DFT results

## C8H14O4 (space group P1, triclinic), external pressure of 2 GPa
PBEsol+D3 results
computed lowest direct bandgap: 5.014 eV

## GeH3Cl (space group Cmc21, orthorhombic)
DD-r2SCANH results
computed lowest direct bandgap: 8.153 eV

## triclinic CaGe2O5
SCAN results
computed lowest direct bandgap: 3.312 eV

## LuScTa2O8 (space group P2, monoclinic), biaxially strained by +1.5% in the (100) plane, cell otherwise fixed
r2SCANh results
computed lowest direct bandgap: 5.427 eV